| Formula | Symmetry | Case | Functional | Remark | Result |
|---|---|---|---|---|---|
| bare Mo(110) slab | - | reaction EtI → I* + C2H5* (EtI = iodoethane), cell footprint 1.12 nm², gas pressure set to 10 Pa | transition-state theory on optB88-vdW//r²SCAN+rVV10 | r2SCAN+rVV10 missed its lab check on sticking probabilities; a lower path may exist; with estimated vibrations | log10 of net reaction events per site per second at 150 °C, disregarding competing reactions 4.3; log10 of net reaction events per site per second at 250 °C, disregarding competing reactions 4.3; log10 of net reaction events per site per second at 350 °C, disregarding competing reactions 4.2; log10 of net reaction events per site per second at 450 °C, disregarding competing reactions 4.2 |
| amorphous In-Ga-Zn-O (In:Ga:Zn = 1:1:2) | - | Ga atom (neighbours O at 1.82, 1.86 and 1.86 Å; nearest metal Zn at 2.88 Å; 1.59 Å from the defect) with the most spin in its sphere at an O vacancy (charge +1; the missing O was bonded to 1 Ga and 3 Zn; nearest metals Ga at 1.6 Å, Zn at 2.0 Å, Zn at 2.1 Å, Zn at 2.3 Å and Zn at 3.3 Å) | LAK on r²SCAN geometries | a learned potential made the glass; this form is never the stable one in HSE06 | s-projected atomic spin population (PAW sphere) 0.065 electrons; p component of the local spin magnetization in the PAW sphere 0.091 electrons; d spin density integrated over the atom's PAW sphere 0.010 electrons |
| scandium trialuminide | No. 221 | Mn substituting for Al (MnAl) | RPBE on r²SCAN geometries | - | Mn site moment, m(Mn) 3.03 μ_B |
| H3PO4 pathway for Si–O cleavage of the SiO_xN_y model cluster Si(NH2)3-OSiH3 in water | - | associative alternative to the lowest reaction path identified, at 1 M etchant with 3 more explicit waters | LC-ωPBE-D3(BJ)/SMD//B3LYP-D4 | this method missed its lab check | ΔG‡(25 °C, largest rise from reactants or any earlier minimum) 124.8 kJ/mol |
| surface decomposition of SiI3N(CH3)2* to SiI2N(CH3)2* + I* on the Si termination of tetragonal-phase WSi2(112) | - | - | harmonic transition-state theory on RPBE//rev-vdW-DF2 | the reactant is unbound in this method, so this means little | log10 kf(200 °C) in s⁻¹ 10.1; log10 kf(300 °C) in s⁻¹ 10.6; log10 kf(400 °C) in s⁻¹ 10.9 |
| amorphous Ga-Zn oxide (Ga:Zn = 5:1) | - | H atom (neighbours Ga at 1.59 Å (which has 3 O), Ga at 1.86 Å (3 O); nearest O at 2.35 and 2.47 Å) at an O vacancy holding one H (charge 0; as H on metal; the missing O was bonded to 3 Ga; nearest metals Ga at 1.8 Å, Ga at 1.9 Å, Ga at 2.3 Å, Ga at 2.9 Å and Ga at 3.3 Å) | HSE06 on r²SCAN geometries | not checked against measurements; a learned potential made the glass; this form is never the stable one in HSE06 | ¹H isotropic hyperfine parameter a -1.1 MHz; principal hyperfine parameter Aii of ¹H (smallest in magnitude) 1.7 MHz; ¹H HFCC (intermediate-magnitude principal component) -2.2 MHz; largest-magnitude eigenvalue of the ¹H hyperfine matrix -2.7 MHz |
| amorphous In-Ga-Zn-O (In:Ga:Zn = 2:1:1) | - | O atom (bonded to 3 In at 2.01 to 2.19 Å), melt-quench model no. 7, without defects | HSE06 on r²SCAN geometries | such values missed their lab check; a learned potential made the glass | ¹⁷O quadrupole coupling constant (C_Q) 5.51 MHz |
| amorphous In-Ga-Zn oxide (In:Ga:Zn = 3:1:2) | - | O atom (bonded to 3 In and 1 Zn; 3.55 Å from the defect) at interstitial H (charge -1; as a hydroxyl; nearest metals Zn at 2.5 Å, Ga at 2.9 Å, In at 2.9 Å, Ga at 2.9 Å and In at 3.0 Å) | HSE06 on r²SCAN geometries | such values missed their lab check; a learned potential made the glass; it may ionize in a larger cell; metals trap two of the electrons, and in HSE06 such forms are almost never as stable as charge +1 | ¹⁷O quadrupole coupling constant (C_Q) 2.06 MHz |